Rh3Pb2Se2 (R-3m) was studied in PW91 (remark: doubtful: it includes the strain energy of another functional's geometry), where its heat of formation equals -0.32 eV per atom.

W4S3Se5 (P3m1) (+1% biaxial strain in the (0001) plane) was studied in GFN1-xTB (tight binding), where its computed band gap Eg equals 1.09 eV.

Al3Cu (I4/mmm) was studied in r2SCAN meta-GGA, where its computed band gap Eg equals 0.00 eV.

Within PBE+U, Sr2FeSb2O6 (I4/mmm) is found to have a lattice parameter a of 3.811 Å and a lattice parameter c of 22.82 Å.

Within DFT (PBEsol), Cu2AuCl3 (P-3m1) (remark: doubtful) is found to have a density of states N(E) averaged over approximately EF ± 0.2 eV of 0.204 states/eV per atom.

Within HSE06@PBE, Nowotny–Juza LiZnP (+2.25% strain applied along the [110] axis) is found to have a computed minimum direct band gap of 2.465 eV.

Within DFT (PBE), KLaTe2 (R-3m) (+1% strain applied along the [1-100] axis) is found to have a computed band gap Eg of 1.69 eV.

Within DFT (PBEsol), WMoO6 (P4212) is found to have a CBM effective mass of 0.19 m₀.

AgCrS2 (R3m) (-2% biaxial strain in the (0001) plane) was studied in DFT (PBEsol), where its net magnetization equals 0.75 Bohr magnetons per atom.

Pd5PbSi (R3m) was studied in DFT (PBEsol), where its computed band gap Eg equals 0.00 eV.

Within LDA (VWN), orthorhombic NiGe (Pnma) (pressurized to 3 GPa) is found to have a density of states N(E) averaged over approximately EF ± 0.2 eV of 0.289 states/eV per atom.

Ge2SeTe (Cm) (+1.5% uniaxial strain along [010], other dimensions held) was studied in DFT (PBEsol) (remark: doubtful: the gap is so narrow that the bands may be inverted), where its mh* (harmonic average over directions) equals 0.187 m₀.